First-principles data

We ran r²SCAN on NiPd<sub>8</sub>Ga<sub>2</sub> (C2/m) and found that its mean Bader charge (Ni) is 0.37 e, its mean Bader charge (Pd) is -0.23 e and its mean Bader charge (Ga) is 0.72 e.
We ran r²SCAN on HfZrFeCu (F-43m) and found that its Curie temperature is 423 K.
When IrCuGe<sub>4</sub> (I4/mcm) is calculated with r²SCAN, the field gradient Vzz (Ir) is -0.72 ×10²¹ V/m², the field gradient's asymmetry (Ir) is 0.00, the quadrupole coupling size (Ir) is 14.2 MHz and the highest NQR line (Ir) is 7.11 MHz.
When Ti on Al's site in Al2Si2O7 (C2/c) (in the growth that favours it most) is calculated with r²SCAN with HSE06 band edges, the formation energy with Fermi level at valence band top (charge 0) is 0.57 eV.